crystal	symmetry	functional	result
C8H17NO8	P-1	r2SCAN+rVV10	⟨q_Bader⟩(C) 0.76 e; ⟨q_Bader⟩(H) 0.29 e; ⟨q_Bader⟩(O) -1.23 e; ⟨q_Bader⟩(N) -1.14 e
Ni₅As	C2/m, no. 12	DFT (r2SCAN)	⟨q_Bader⟩(Ni) 0.02 e; ⟨q_Bader⟩(As) -0.12 e
AgBiAuTe3	P21/m	r2SCAN+rVV10	⟨q_Bader⟩(Ag) 0.19 e; ⟨q_Bader⟩(Bi) 0.72 e; ⟨q_Bader⟩(Au) -0.24 e; ⟨q_Bader⟩(Te) -0.22 e
α-Hf(HPO₄)₂·H₂O	-	r2SCAN+rVV10	⟨q_Bader⟩(Hf) 2.86 e; ⟨q_Bader⟩(H) 0.64 e; ⟨q_Bader⟩(P) 3.91 e; ⟨q_Bader⟩(O) -1.47 e
TiTcCoGe	F4̄3m, no. 216	DFT (r2SCAN)	⟨q_Bader⟩(Ti) 1.35 e; ⟨q_Bader⟩(Tc) -0.71 e; ⟨q_Bader⟩(Co) -0.46 e; ⟨q_Bader⟩(Ge) -0.18 e
MnMoS4	P-6m2	r2SCAN+rVV10	⟨q_Bader⟩(Mn) 1.20 e; ⟨q_Bader⟩(Mo) 1.32 e; ⟨q_Bader⟩(S) -0.63 e
Na₂PbO₃	C2/m, no. 12	DFT (r2SCAN)	⟨q_Bader⟩(Na) 0.87 e; ⟨q_Bader⟩(Pb) 2.02 e; ⟨q_Bader⟩(O) -1.25 e
NbFeB₄	P6/mmm, no. 191	DFT (r2SCAN)	⟨q_Bader⟩(Nb) 1.46 e; ⟨q_Bader⟩(Fe) 0.77 e; ⟨q_Bader⟩(B) -0.56 e
TaWB₂	Amm2, no. 38	DFT (r2SCAN)	⟨q_Bader⟩(Ta) 1.34 e; ⟨q_Bader⟩(W) 0.59 e; ⟨q_Bader⟩(B) -0.96 e
Nb4GaSi	P4/mcc	DFT (r2SCAN)	⟨q_Bader⟩(Nb) 0.60 e; ⟨q_Bader⟩(Ga) -1.08 e; ⟨q_Bader⟩(Si) -1.32 e
SrCdSi	P6₃/mmc, no. 194	DFT (r2SCAN)	⟨q_Bader⟩(Sr) 1.41 e; ⟨q_Bader⟩(Cd) -0.25 e; ⟨q_Bader⟩(Si) -1.16 e
Rb₃In(IO₃)₆	P1̄, no. 2	DFT (r2SCAN)	⟨q_Bader⟩(Rb) 0.89 e; ⟨q_Bader⟩(In) 2.09 e; ⟨q_Bader⟩(I) 2.70 e; ⟨q_Bader⟩(O) -1.16 e
SrAm₂Ti₂O₇	I4/mmm, no. 139	r2SCAN+U	⟨q_Bader⟩(Sr) 1.62 e; ⟨q_Bader⟩(Am) 1.68 e; ⟨q_Bader⟩(Ti) 2.28 e; ⟨q_Bader⟩(O) -1.36 e
SrMgIn2	P4/mmm	DFT (r2SCAN)	⟨q_Bader⟩(Sr) 1.27 e; ⟨q_Bader⟩(Mg) 1.43 e; ⟨q_Bader⟩(In) -1.35 e
ScZrAs₂	P4/mmm, no. 123	DFT (r2SCAN)	⟨q_Bader⟩(Sc) 1.64 e; ⟨q_Bader⟩(Zr) 1.73 e; ⟨q_Bader⟩(As) -1.69 e
TlCa2ScBr8	P2/m	r2SCAN+rVV10	⟨q_Bader⟩(Tl) 0.69 e; ⟨q_Bader⟩(Ca) 1.58 e; ⟨q_Bader⟩(Sc) 1.94 e; ⟨q_Bader⟩(Br) -0.72 e